Computed values

Al2NP (space group Pmn21, No. 31) was studied in PBEsol, where its isotropic shear modulus μ (Hill approximation) equals 50.69 GPa, its aggregate Young's modulus Y (VRH) equals 133.2 GPa, its Poisson's ratio from the Hill-averaged bulk and shear moduli equals 0.314, its empirical-model Hv equals 7.655 GPa, its polycrystalline longitudinal elastic wave velocity v_l equals 8.142 km/s and its transverse acoustic velocity v_T in polycrystalline form equals 4.240 km/s.
Within PBEsol, Sr2BN2Cl (space group R-3m, No. 166) is found to have an isotropic shear modulus μ (Hill approximation) of 17.53 GPa, an aggregate Young's modulus Y (VRH) of 47.19 GPa, a c11 of 86.66 GPa, a c12 of 41.29 GPa and a c13 of 32.94 GPa.
RhLi2O2F (space group P-3m1, No. 164) was studied in PBEsol, where its isotropic shear modulus μ (Hill approximation) equals 46.94 GPa, its aggregate Young's modulus Y (VRH) equals 122.5 GPa, its c11 equals 203.0 GPa, its c12 equals 90.83 GPa and its c13 equals 57.61 GPa.
Within N12, CdZnHg2SeTe3 (space group Cm) is found to have an isotropic shear modulus μ (Hill approximation) of 16.08 GPa, an aggregate Young's modulus Y (VRH) of 42.68 GPa, a highest Gamma-point phonon wavenumber of the calculated cell of 184.2 1/cm, an E_mix (ref. CdHg3SeTe3 and CdZn3SeTe3, both R3m) of 4.895 meV atom⁻¹, a Poisson's ratio from the Hill-averaged bulk and shear moduli of 0.328 and a polycrystalline longitudinal elastic wave velocity v_l of 3.036 km/s.